Relaxed structures from a DFT study of interstitial H in amorphous In-Sn-Zn oxide (In:Sn:Zn = 4:1:1)

They can include metastable forms and reference structures, such as a clean host or a free molecule. Learned potentials proposed many of the starting structures, and made any amorphous part.

A periodic cell (HIn40O90Sn10Zn10, charge +1), relaxed in r2SCAN:
151
Lattice="12.4089 0 0 0 12.4089 0 0 0 12.4089" pbc="T T T"
O 5.405 10.577 0.068
In 11.368 1.264 0.163
O 1.685 2.248 0.434
O 8.21 5.831 0.417
In 9.754 4.364 0.496
In 5.031 0.313 0.735
In 5.463 8.251 0.707
O 7.251 0.463 0.786
In 0.896 10.809 0.789
O 11.485 3.246 1.027
In 3.33 3.557 1.096
O 1.682 4.901 1.182
Sn 2.287 7.938 1.248
Zn 8.701 7.614 1.328
O 2.833 11.652 1.341
O 10.135 10.225 1.497
O 10.708 7.127 1.638
In 7.441 10.914 1.616
O 12.407 0.105 1.704
O 6.374 3.418 1.738
O 5.717 6.446 1.776
O 10.066 1.209 1.97
O 4.049 1.769 1.96
In 8.108 1.977 1.956
O 7.268 8.839 2
O 3.929 8.884 2.035
O 0.819 9.118 2.046
In 1.942 0.964 2.176
In 7.261 5.181 2.422
O 5.621 11.734 2.611
Zn 10.595 11.863 2.57
O 9.216 4.017 2.655
In 11.252 8.845 2.858
O 2.339 6.804 3.034
In 11.393 2.581 3.072
O 3.63 4.278 3.124
In 3.713 10.774 3.056
O 8.457 6.65 3.184
In 1.498 4.717 3.316
In 4.405 6.255 3.307
O 1.178 2.486 3.482
In 5.293 2.869 3.543
O 8.346 11.553 3.455
In 10.24 5.78 3.768
O 7.256 1.813 3.886
O 11.849 4.444 3.975
O 11.444 10.755 3.982
O 2.174 12.22 4.017
In 7.509 8.241 4.149
O 6.062 4.871 4.23
O 11.81 7.215 4.214
O 9.675 8.645 4.296
O 2.48 9.359 4.385
In 6.533 11.957 4.609
O 10.507 1.786 4.769
O 5.304 7.583 4.772
Zn 2.32 1.624 4.877
O 4.282 1.778 4.948
In 1.385 7.533 4.894
O 4.777 10.757 4.884
In 9.418 10.551 4.976
In 0.914 10.816 5.019
In 8.639 2.782 5.221
O 1.542 5.419 5.383
O 7.415 9.813 5.518
O 9.643 4.641 5.627
Sn 4.074 9.074 5.64
Zn 10.903 8.123 5.938
In 6.091 5.902 6.083
O 7.975 6.969 6.053
O 0.282 9.005 6.108
In 12.057 4.681 6.211
O 0.363 0.057 6.322
O 6.754 2.762 6.32
O 9.657 11.985 6.361
O 2.916 7.631 6.531
Sn 11.021 1.073 6.591
O 6.624 12.405 6.687
In 4.538 2.556 6.812
O 2.446 10.701 6.818
O 2.359 2.072 6.856
H 7.002 3.613 6.854
O 4.441 4.702 6.917
O 11.014 6.445 7.044
Zn 2.718 5.701 7.141
O 9.286 2.134 7.203
O 9.722 9.194 7.22
O 5.152 9.299 7.276
O 11.947 2.772 7.355
Sn 9.139 5.672 7.415
In 7.45 8.532 7.383
Sn 2.09 0.106 7.503
O 7.351 4.766 7.535
Zn 1.434 9.192 7.657
O 0.995 4.977 7.944
In 7.374 1.466 8.004
O 5.952 7.005 8.034
In 5.454 11.212 7.967
O 4.004 0.368 8.134
In 9.274 11.075 8.184
O 10.741 0.312 8.569
In 1.327 3.001 8.617
O 5.583 2.699 8.678
O 7.446 10.176 8.707
O 10.209 4.578 8.866
In 5.597 4.965 8.874
O 8.773 7.142 8.903
In 4.3 8.036 8.902
Zn 10.353 8.371 8.908
O 1.049 0.71 9.085
O 2.18 8.151 9.142
In 10.234 2.503 9.241
O 0.604 10.301 9.239
O 3.795 5.977 9.328
In 11.986 5.494 9.519
O 6.242 12.399 9.603
O 8.455 1.603 9.757
O 3.007 2.504 9.816
O 4.612 9.96 9.755
O 10.315 10.202 9.802
Sn 4.722 1.331 9.92
Sn 11.896 11.834 9.918
O 11.794 7.547 9.968
O 6.89 5.01 10.462
O 1.174 4.548 10.579
Sn 1 8.811 10.574
O 11.776 2.222 10.671
In 6.546 10.214 10.677
In 7.927 6.769 10.836
In 1.899 1.248 11.078
In 2.892 5.664 11.171
O 6.423 8.133 11.227
O 3.712 0.164 11.27
Zn 7.716 1.105 11.409
Zn 3.72 10.598 11.402
O 0.666 12.078 11.525
O 10.478 12.151 11.456
O 5.744 1.873 11.575
O 11.054 5.401 11.604
O 9.477 8.115 11.784
O 4.321 4.321 11.918
O 11.892 9.418 11.941
Sn 9.965 10.205 11.865
In 6.389 3.822 12.046
O 2.215 9.59 11.983
O 8.079 10.671 11.962
O 0.981 7.23 12.08
Sn 11.344 7.302 12.151
Zn 0.474 4.021 12.33
O 8.418 2.877 12.366
O 3.63 7.205 12.362

A periodic cell (HIn40O90Sn10Zn10, charge +1), relaxed in HSE06:
151
Lattice="12.4089 0 0 0 12.4089 0 0 0 12.4089" pbc="T T T"
In 11.36 1.29 0.144
O 5.439 10.608 0.073
O 1.671 2.254 0.415
O 8.222 5.854 0.441
In 9.742 4.375 0.515
In 5.003 0.364 0.709
In 5.456 8.219 0.733
In 0.919 10.804 0.741
O 7.221 0.492 0.779
O 11.461 3.24 1.033
In 3.268 3.588 1.123
O 1.625 4.889 1.286
Zn 8.714 7.64 1.344
Sn 2.279 7.934 1.265
O 2.817 11.67 1.32
O 10.176 10.225 1.498
O 0.016 0.11 1.631
O 10.707 7.171 1.629
In 7.329 10.93 1.591
O 6.388 3.443 1.745
O 5.717 6.446 1.816
O 4.024 1.81 1.939
O 10.071 1.206 1.977
In 8.112 1.972 1.953
O 3.916 8.908 2.001
O 7.262 8.854 2.019
O 0.827 9.137 2.026
In 1.927 0.97 2.151
In 7.275 5.197 2.439
Zn 10.694 11.863 2.508
O 5.543 11.813 2.585
O 9.228 4.045 2.654
In 11.267 8.851 2.863
In 3.688 10.778 3.026
In 11.381 2.591 3.083
O 2.357 6.816 3.054
O 3.618 4.285 3.156
O 8.468 6.66 3.212
In 4.404 6.241 3.333
In 1.483 4.709 3.376
O 1.171 2.47 3.48
In 5.289 2.896 3.509
O 8.192 11.547 3.453
In 10.23 5.766 3.818
O 7.257 1.847 3.879
O 11.835 4.426 4.022
O 11.45 10.77 3.966
O 2.171 12.209 3.985
O 6.063 4.875 4.236
O 11.8 7.21 4.193
In 7.522 8.252 4.156
O 9.685 8.691 4.3
O 2.475 9.361 4.378
In 6.433 12.056 4.577
O 10.498 1.758 4.765
O 5.302 7.573 4.779
O 4.802 10.707 4.812
Zn 2.353 1.591 4.851
O 4.332 1.778 4.93
In 1.368 7.54 4.889
In 9.354 10.605 4.885
In 0.91 10.817 5.011
In 8.647 2.754 5.239
O 1.512 5.428 5.407
O 9.607 4.608 5.639
Sn 4.07 9.066 5.612
O 7.443 9.751 5.574
Zn 10.883 8.146 5.943
In 6.12 5.911 6.08
O 8.006 6.936 6.072
O 0.275 9.003 6.085
In 12.047 4.671 6.243
O 0.379 0.064 6.304
O 6.786 2.767 6.349
O 9.726 11.901 6.359
O 2.904 7.631 6.504
Sn 11.026 1.036 6.576
O 6.594 0.009 6.659
O 2.415 2.025 6.831
In 4.568 2.606 6.768
O 2.416 10.701 6.782
H 7.03 3.615 6.88
O 4.456 4.729 6.905
O 11.002 6.416 6.991
Zn 2.712 5.708 7.129
O 9.292 2.061 7.196
O 11.959 2.739 7.305
O 9.726 9.115 7.296
O 5.077 9.333 7.269
Sn 9.152 5.657 7.426
In 7.495 8.514 7.387
Sn 2.095 0.079 7.501
O 7.357 4.771 7.56
Zn 1.423 9.193 7.644
In 7.36 1.447 8.017
O 1.004 4.923 7.979
O 5.967 7.041 8.008
In 5.489 11.204 7.978
O 3.974 0.283 8.189
In 9.312 11.01 8.166
In 1.335 2.934 8.534
O 10.745 0.283 8.567
O 5.539 2.704 8.649
O 7.456 10.171 8.71
O 10.268 4.547 8.833
In 5.622 4.989 8.863
In 4.3 8.059 8.863
O 8.787 7.073 8.953
Zn 10.344 8.332 8.992
O 1.039 0.701 9.053
O 2.194 8.168 9.138
In 10.241 2.476 9.22
O 0.581 10.272 9.232
O 3.842 6.008 9.329
O 6.259 0.04 9.556
In 12.011 5.445 9.581
O 8.443 1.668 9.752
O 2.974 2.49 9.786
O 4.679 9.932 9.782
O 10.311 10.202 9.826
Sn 4.702 1.328 9.886
Sn 11.896 11.809 9.914
O 11.826 7.51 9.985
O 6.838 5.029 10.504
Sn 1.008 8.801 10.572
O 11.768 2.229 10.656
O 1.201 4.614 10.662
In 6.585 10.168 10.701
In 7.934 6.748 10.874
In 1.889 1.258 11.064
In 2.939 5.677 11.148
O 3.714 0.184 11.26
O 6.466 8.125 11.303
Zn 7.69 1.147 11.395
Zn 3.75 10.608 11.399
O 5.722 1.892 11.536
O 0.704 12.058 11.472
O 10.516 12.145 11.466
O 11.035 5.417 11.633
O 9.498 8.131 11.77
O 11.902 9.427 11.917
O 2.236 9.586 11.948
Sn 9.976 10.214 11.884
O 4.29 4.32 11.964
O 8.096 10.688 11.978
In 6.351 3.817 12.063
O 0.973 7.259 12.117
Sn 11.35 7.318 12.159
O 8.401 2.9 12.39
Zn 0.467 4.053 12.378
O 3.618 7.177 12.403

A periodic cell (In40O90Sn10Zn10), relaxed in r2SCAN:
150
Lattice="12.4089 0 0 0 12.4089 0 0 0 12.4089" pbc="T T T"
O 5.348 10.588 0.099
In 11.396 1.255 0.215
O 8.242 5.898 0.337
In 9.751 4.389 0.409
O 1.683 2.254 0.471
In 5.03 0.229 0.791
In 5.422 8.352 0.808
In 0.879 10.835 0.826
O 7.225 0.442 0.856
O 11.48 3.274 1.038
In 3.336 3.567 1.069
O 1.673 4.914 1.143
Sn 2.232 7.949 1.224
Zn 8.636 7.672 1.274
O 2.839 11.662 1.399
O 9.945 10.351 1.466
O 6.406 3.4 1.62
O 10.62 7.255 1.577
O 5.634 6.487 1.744
In 7.612 10.952 1.721
O 12.397 0.104 1.77
In 8.143 2.037 1.822
O 4.077 1.757 1.928
O 10.064 1.21 1.977
O 3.827 8.946 2.019
O 7.261 8.898 2.022
O 0.748 9.128 2.052
In 1.942 0.972 2.206
In 7.231 5.23 2.219
O 9.199 4.026 2.548
O 5.672 11.641 2.705
Zn 10.477 11.895 2.764
In 11.165 8.871 2.872
O 2.324 6.81 2.995
In 11.378 2.607 3.064
O 3.619 4.265 3.078
In 3.719 10.797 3.147
O 8.374 6.637 3.169
In 1.491 4.724 3.26
In 4.408 6.238 3.356
O 1.152 2.508 3.495
In 5.324 2.799 3.466
O 8.47 11.508 3.64
O 7.269 1.731 3.747
In 10.131 5.762 3.834
O 11.791 4.452 4.035
O 6.045 4.825 3.999
O 2.154 12.221 4.049
O 11.409 10.712 4.056
O 11.783 7.201 4.179
In 7.42 8.198 4.192
O 9.592 8.604 4.285
O 2.508 9.38 4.412
O 5.28 7.709 4.619
O 10.523 1.702 4.734
In 6.601 11.896 4.693
In 1.397 7.536 4.842
Zn 2.271 1.623 4.906
O 4.215 1.823 4.892
In 8.622 2.656 5.096
In 0.904 10.789 5.057
O 4.748 10.857 5.067
O 1.665 5.415 5.31
In 9.434 10.412 5.274
O 9.166 4.664 5.487
O 7.362 9.778 5.589
Sn 4.128 9.053 5.659
In 6.643 5.077 5.927
Zn 10.928 8.002 5.921
O 6.634 2.891 6.026
O 0.293 8.932 6.118
In 12.293 4.642 6.175
O 7.81 6.824 6.195
O 0.403 0.065 6.333
O 2.899 7.651 6.523
Sn 11.065 1.103 6.601
O 9.753 11.946 6.56
In 4.54 2.623 6.736
O 6.805 0.088 6.801
O 2.418 10.662 6.84
O 2.422 2.054 6.886
O 4.636 4.786 6.88
O 11.037 6.217 6.875
O 9.348 2.233 7.133
O 9.702 9.035 7.094
O 12.097 2.788 7.208
Zn 2.873 5.777 7.214
O 5.189 9.183 7.335
Sn 2.13 0.072 7.521
Sn 9.22 5.568 7.496
In 7.495 8.473 7.458
Zn 1.5 9.094 7.644
In 7.372 1.983 7.824
O 7.544 4.54 7.841
O 1.112 5.008 7.946
In 5.563 11.182 7.938
O 4.051 0.276 8.129
In 8.956 11.662 8.477
O 10.878 0.534 8.623
In 1.373 3.007 8.604
O 5.539 2.672 8.652
O 7.469 10.18 8.727
In 5.68 5.061 8.837
O 6.29 7.189 8.804
O 10.342 4.458 8.896
O 9.018 7.057 8.938
Zn 10.343 8.575 8.864
In 4.364 8.053 9.036
O 1.1 0.702 9.104
O 3.799 5.958 9.219
O 2.208 8.122 9.194
O 0.61 10.289 9.225
In 10.208 2.44 9.426
O 8.448 1.208 9.541
In 12.038 5.533 9.527
O 10.249 10.396 9.694
O 3.03 2.483 9.813
O 4.558 9.975 9.786
O 6.181 12.243 9.759
Sn 4.714 1.244 9.893
O 11.78 7.612 9.908
Sn 11.924 11.826 9.896
O 6.886 4.967 10.487
O 1.216 4.575 10.569
Sn 0.989 8.823 10.579
In 7.779 6.835 10.671
In 6.481 10.197 10.705
O 11.821 2.327 10.776
In 1.892 1.28 11.1
In 2.945 5.66 11.124
O 3.668 0.173 11.297
Zn 7.61 0.714 11.297
O 6.488 8.227 11.444
Zn 3.675 10.621 11.418
O 10.477 12.246 11.405
O 5.787 1.766 11.522
O 11.086 5.46 11.589
O 0.641 12.113 11.55
O 9.413 8.251 11.69
Sn 9.912 10.306 11.81
O 8.06 10.957 11.8
In 6.401 3.685 11.943
O 4.329 4.283 11.87
O 11.83 9.516 11.9
O 2.165 9.627 12
O 0.889 7.294 12.088
Sn 11.247 7.394 12.092
O 8.512 2.828 12.179
Zn 0.449 4.038 12.3
O 3.574 7.251 12.295

A periodic cell (In40O90Sn10Zn10), relaxed in HSE06:
150
Lattice="12.4089 0 0 0 12.4089 0 0 0 12.4089" pbc="T T T"
O 5.356 10.604 0.097
In 11.396 1.279 0.198
O 8.251 5.934 0.336
In 9.749 4.412 0.41
O 1.686 2.258 0.467
In 5.033 0.236 0.796
In 5.416 8.364 0.824
In 0.893 10.833 0.795
O 7.219 0.449 0.858
O 11.472 3.271 1.031
In 3.312 3.58 1.101
O 1.651 4.901 1.24
Sn 2.221 7.94 1.244
Zn 8.638 7.704 1.275
O 2.829 11.671 1.397
O 9.899 10.391 1.457
O 6.417 3.44 1.601
O 10.613 7.327 1.563
O 12.397 0.098 1.726
In 7.613 10.979 1.74
In 8.151 2.056 1.791
O 5.651 6.52 1.774
O 4.081 1.769 1.916
O 10.072 1.23 1.976
O 7.26 8.928 2.034
O 3.809 8.963 1.997
O 0.749 9.141 2.038
In 1.928 0.97 2.19
In 7.245 5.254 2.214
O 9.227 4.083 2.521
O 5.655 11.65 2.707
Zn 10.526 11.9 2.722
In 11.181 8.865 2.893
O 2.34 6.819 3.021
In 11.379 2.62 3.062
O 3.63 4.275 3.098
In 3.698 10.791 3.128
O 8.383 6.648 3.191
In 1.5 4.712 3.318
In 5.348 2.811 3.437
In 4.421 6.231 3.365
O 1.153 2.497 3.486
O 7.299 1.811 3.704
O 8.421 11.514 3.672
In 10.116 5.732 3.867
O 6.061 4.83 3.999
O 11.415 10.713 4.042
O 2.146 12.214 4.03
O 11.779 4.431 4.077
O 11.771 7.185 4.163
In 7.419 8.203 4.177
O 9.598 8.63 4.297
O 2.488 9.368 4.411
O 5.279 7.715 4.605
O 10.532 1.695 4.734
In 6.558 11.822 4.703
In 1.379 7.53 4.845
Zn 2.304 1.605 4.883
O 4.237 1.87 4.874
O 4.719 10.81 5.023
In 8.634 2.623 5.099
In 0.905 10.783 5.051
O 1.634 5.413 5.342
In 9.415 10.425 5.264
O 9.098 4.641 5.479
Sn 4.11 9.027 5.638
O 7.354 9.75 5.585
In 6.728 5.039 5.903
Zn 10.904 8.01 5.919
O 6.67 2.867 6.046
O 0.281 8.92 6.106
In 12.277 4.632 6.209
O 7.829 6.814 6.237
O 0.396 0.049 6.33
O 2.892 7.636 6.507
Sn 11.064 1.075 6.59
O 9.735 11.934 6.567
In 4.57 2.657 6.706
O 6.724 0.059 6.764
O 10.99 6.193 6.813
O 2.389 10.659 6.819
O 2.459 2.003 6.871
O 4.67 4.791 6.878
O 9.349 2.196 7.136
O 9.686 9.033 7.122
O 12.102 2.755 7.181
Zn 2.874 5.769 7.22
O 5.15 9.198 7.318
Sn 2.122 0.048 7.521
Sn 9.216 5.579 7.529
In 7.497 8.482 7.451
Zn 1.48 9.1 7.643
In 7.362 1.889 7.806
O 7.556 4.55 7.857
O 1.103 4.955 7.985
In 5.55 11.166 7.969
O 4.005 0.195 8.197
In 1.381 2.945 8.544
In 9 11.615 8.496
O 10.9 0.504 8.611
O 5.538 2.615 8.611
O 7.467 10.185 8.72
In 5.713 5.112 8.798
O 6.294 7.235 8.81
O 10.377 4.447 8.879
Zn 10.334 8.556 8.897
O 9.029 7.027 8.987
In 4.356 8.069 9.007
O 1.103 0.7 9.09
O 3.823 5.978 9.207
O 2.213 8.138 9.193
O 0.605 10.282 9.239
In 10.213 2.417 9.378
O 8.467 1.171 9.513
In 12.052 5.492 9.603
O 10.268 10.391 9.708
O 3.015 2.478 9.791
O 4.587 9.954 9.801
O 6.171 12.24 9.755
Sn 4.705 1.238 9.878
O 11.803 7.591 9.92
Sn 11.943 11.824 9.904
O 6.816 5.009 10.507
Sn 0.995 8.816 10.583
O 11.794 2.325 10.748
O 1.24 4.631 10.651
In 7.77 6.839 10.697
In 6.491 10.184 10.716
In 1.904 1.295 11.099
In 3 5.659 11.107
O 3.678 0.198 11.308
Zn 7.577 0.675 11.262
Zn 3.685 10.639 11.413
O 10.517 12.241 11.408
O 5.801 1.773 11.484
O 6.512 8.24 11.488
O 0.674 12.122 11.528
O 11.071 5.496 11.617
O 9.427 8.289 11.676
O 8.072 10.996 11.747
Sn 9.913 10.328 11.815
In 6.383 3.681 11.932
O 4.308 4.267 11.905
O 11.829 9.54 11.892
O 2.173 9.63 11.977
O 0.87 7.33 12.121
Sn 11.243 7.431 12.094
O 8.504 2.871 12.188
O 3.554 7.226 12.33
Zn 0.468 4.07 12.359

A periodic cell (HIn40O90Sn10Zn10, charge +1), relaxed in r2SCAN:
151
Lattice="12.4089 0 0 0 12.4089 0 0 0 12.4089" pbc="T T T"
In 10.984 1.436 0.152
O 5.399 10.668 0.186
O 1.646 2.306 0.433
O 8.211 5.854 0.38
In 9.753 4.411 0.508
In 4.964 0.426 0.718
O 7.158 0.526 0.783
In 5.447 8.253 0.79
In 0.876 10.815 0.756
O 11.483 3.293 1.132
In 3.149 3.672 1.115
Sn 2.265 7.942 1.24
O 1.515 4.972 1.3
Zn 8.672 7.682 1.304
O 2.796 11.657 1.346
O 0 0.174 1.542
O 10.177 10.217 1.541
O 6.488 3.418 1.6
O 10.673 7.138 1.617
O 5.644 6.377 1.732
In 7.237 10.962 1.679
O 3.999 1.903 1.907
In 8.165 1.971 1.896
O 3.899 8.898 2.036
In 1.91 0.979 2.125
O 10.074 1.147 2.14
O 7.231 8.856 2.09
O 0.793 9.127 2.051
In 7.298 5.228 2.315
Zn 10.823 11.837 2.489
O 9.191 4.035 2.627
O 5.424 11.93 2.637
In 11.214 8.811 2.877
In 11.452 2.554 3.118
O 3.603 4.326 3.147
O 2.341 6.841 3.052
In 3.697 10.764 3.077
O 8.463 6.668 3.194
In 5.263 2.924 3.39
In 1.464 4.751 3.384
In 4.417 6.303 3.381
O 1.22 2.48 3.511
O 7.966 11.574 3.586
O 7.225 1.89 3.78
In 10.192 5.727 3.847
O 6.065 4.853 4.044
O 11.448 10.749 3.984
O 2.179 12.195 3.993
O 11.813 4.407 4.119
O 11.757 7.209 4.216
In 7.435 8.125 4.248
O 9.588 8.722 4.363
O 2.518 9.398 4.402
In 6.218 0.057 4.589
O 5.291 7.704 4.694
Zn 2.397 1.547 4.844
O 10.528 1.746 4.784
In 9.332 10.692 4.818
O 4.445 1.643 4.851
In 1.371 7.556 4.873
O 4.975 10.69 4.93
In 0.914 10.792 5.031
In 8.651 2.704 5.181
O 1.621 5.45 5.395
O 9.257 4.684 5.554
H 6.558 10.125 5.554
Sn 4.082 9.073 5.7
O 7.418 9.681 5.729
In 6.618 5.088 5.99
Zn 10.851 8.169 5.951
O 6.717 2.885 6.143
O 0.27 8.985 6.103
O 7.807 6.865 6.179
O 0.413 0.032 6.32
In 12.224 4.684 6.256
O 9.735 11.92 6.356
O 2.852 7.672 6.538
Sn 11.066 1.051 6.602
O 6.603 0.116 6.74
In 4.617 2.578 6.718
O 2.499 2 6.788
O 2.492 10.643 6.806
O 4.612 4.746 6.863
O 11.02 6.347 6.901
O 9.358 2.154 7.173
O 12.071 2.752 7.248
Zn 2.87 5.784 7.225
O 9.678 9.105 7.301
O 5.172 9.212 7.37
Sn 2.136 0.037 7.517
Sn 9.236 5.592 7.508
In 7.476 8.371 7.612
Zn 1.496 9.095 7.644
In 7.377 1.785 7.913
O 7.527 4.66 7.87
O 1.107 4.976 7.982
In 5.556 11.201 8.053
O 4.011 0.253 8.212
In 9.253 11.053 8.162
In 1.405 2.955 8.508
O 10.746 0.317 8.582
O 5.52 2.684 8.646
O 10.383 4.476 8.837
O 7.444 10.181 8.767
In 5.65 5.014 8.861
O 6.247 7.156 8.861
O 1.032 0.709 9.018
O 8.968 7.047 8.985
Zn 10.415 8.409 8.979
In 4.393 8.101 9.119
O 0.541 10.209 9.136
O 3.785 5.97 9.195
O 2.255 8.136 9.226
In 10.249 2.433 9.305
In 12.053 5.466 9.571
O 8.402 1.645 9.7
O 2.963 2.474 9.799
O 10.288 10.236 9.823
O 6.219 12.371 9.79
Sn 4.679 1.315 9.918
O 4.618 10.037 9.872
Sn 11.915 11.783 9.905
O 11.848 7.529 9.963
O 6.842 4.964 10.547
O 1.185 4.551 10.641
Sn 1.013 8.846 10.581
O 11.826 2.172 10.706
In 7.774 6.82 10.74
In 6.548 10.33 10.794
In 1.758 1.297 11.079
In 2.814 5.794 11.053
O 3.661 0.259 11.34
O 0.874 11.867 11.346
Zn 7.613 1.158 11.352
O 6.5 8.273 11.431
O 5.72 1.985 11.534
Zn 3.685 10.691 11.51
O 10.593 12.112 11.498
O 11.08 5.398 11.618
O 9.463 8.149 11.776
O 4.081 4.365 11.879
O 11.887 9.416 11.924
Sn 9.95 10.213 11.907
O 2.235 9.553 12.022
In 6.074 3.953 12.068
O 0.976 7.232 12.076
Sn 11.326 7.317 12.14
O 8.096 10.761 12.078
O 8.986 2.543 12.34
O 3.625 7.217 12.335
Zn 0.422 4.054 12.371

A periodic cell (HIn40O90Sn10Zn10, charge +1), relaxed in HSE06:
151
Lattice="12.4089 0 0 0 12.4089 0 0 0 12.4089" pbc="T T T"
Zn 0.426 4.071 0.004
In 10.979 1.446 0.143
O 5.415 10.698 0.173
O 1.652 2.302 0.429
O 8.225 5.867 0.382
In 9.753 4.413 0.518
In 4.957 0.434 0.714
In 0.893 10.82 0.727
O 7.148 0.541 0.789
In 5.446 8.243 0.807
O 11.475 3.283 1.137
In 3.123 3.673 1.147
Zn 8.681 7.698 1.305
Sn 2.264 7.957 1.25
O 2.789 11.673 1.346
O 1.498 4.955 1.367
O 0.008 0.168 1.513
O 10.192 10.219 1.533
O 6.506 3.436 1.589
O 10.667 7.187 1.603
In 7.211 10.971 1.666
O 5.652 6.393 1.764
O 4.004 1.915 1.901
In 8.171 1.97 1.896
O 3.891 8.934 2.004
O 0.799 9.145 2.031
In 1.892 0.979 2.117
O 10.083 1.157 2.142
O 7.234 8.871 2.094
In 7.308 5.241 2.312
Zn 10.849 11.838 2.461
O 9.202 4.063 2.616
O 5.409 11.938 2.63
In 11.225 8.817 2.874
In 11.439 2.568 3.127
O 2.361 6.855 3.059
In 3.686 10.775 3.068
O 3.603 4.325 3.169
O 8.466 6.669 3.216
In 5.276 2.93 3.368
In 1.46 4.746 3.423
In 4.422 6.286 3.395
O 1.21 2.476 3.507
O 7.941 11.57 3.578
O 7.232 1.892 3.776
In 10.173 5.718 3.9
O 6.075 4.842 4.042
O 11.455 10.753 3.973
O 2.172 12.196 3.981
O 11.793 4.398 4.157
O 11.757 7.207 4.192
In 7.438 8.133 4.244
O 9.593 8.744 4.364
O 2.514 9.404 4.398
In 6.201 0.053 4.576
O 5.29 7.718 4.667
Zn 2.416 1.539 4.83
O 4.462 1.674 4.842
O 10.522 1.736 4.789
In 9.33 10.711 4.777
In 1.366 7.561 4.864
O 4.962 10.687 4.907
In 0.913 10.796 5.027
In 8.65 2.664 5.197
O 1.6 5.457 5.409
O 9.155 4.667 5.552
H 6.564 10.116 5.562
Sn 4.085 9.068 5.67
O 7.418 9.671 5.724
Zn 10.845 8.177 5.947
In 6.686 5.059 5.969
O 0.27 8.978 6.087
O 6.739 2.869 6.164
O 7.805 6.868 6.196
O 0.413 0.031 6.316
In 12.229 4.673 6.283
O 9.769 11.87 6.352
O 2.86 7.67 6.511
Sn 11.066 1.027 6.598
O 6.576 0.112 6.728
In 4.639 2.611 6.695
O 2.533 1.963 6.784
O 10.976 6.307 6.824
O 2.464 10.651 6.787
O 4.646 4.757 6.862
O 9.354 2.103 7.175
O 12.078 2.728 7.215
Zn 2.877 5.79 7.23
O 9.677 9.055 7.339
O 5.143 9.233 7.35
Sn 2.131 0.022 7.52
Sn 9.234 5.588 7.527
In 7.482 8.368 7.614
Zn 1.485 9.111 7.638
In 7.362 1.747 7.922
O 7.528 4.674 7.883
O 1.106 4.931 8.009
In 9.282 11.005 8.146
In 5.562 11.196 8.057
O 3.978 0.187 8.261
In 1.412 2.905 8.457
O 10.747 0.296 8.579
O 5.5 2.656 8.624
O 10.418 4.465 8.812
In 5.664 5.052 8.839
O 7.454 10.182 8.755
O 6.243 7.192 8.866
O 1.024 0.704 9.003
O 8.964 7.006 9.019
Zn 10.393 8.385 9.045
In 4.383 8.12 9.082
O 3.797 5.987 9.197
O 2.259 8.16 9.217
O 0.53 10.203 9.153
In 10.243 2.421 9.289
In 12.065 5.426 9.626
O 8.389 1.694 9.699
O 2.944 2.458 9.781
O 10.287 10.24 9.831
O 6.223 12.376 9.771
Sn 4.669 1.3 9.901
O 4.66 10.017 9.878
Sn 11.911 11.777 9.908
O 11.868 7.5 9.97
O 6.773 5 10.57
Sn 1.014 8.836 10.581
O 11.799 2.184 10.693
O 1.206 4.602 10.707
In 7.764 6.817 10.764
In 6.568 10.319 10.797
In 1.764 1.303 11.076
In 2.856 5.794 11.059
O 3.663 0.268 11.338
Zn 7.605 1.17 11.349
O 0.87 11.89 11.332
O 5.709 1.98 11.51
O 6.531 8.281 11.477
Zn 3.704 10.693 11.493
O 10.605 12.113 11.5
O 11.072 5.414 11.645
O 9.485 8.167 11.752
O 4.069 4.368 11.933
O 11.891 9.428 11.903
Sn 9.957 10.222 11.912
O 2.239 9.564 11.993
In 6.048 3.928 12.062
O 0.966 7.261 12.107
Sn 11.33 7.335 12.145
O 8.106 10.773 12.078
O 8.99 2.549 12.357
O 3.613 7.214 12.359
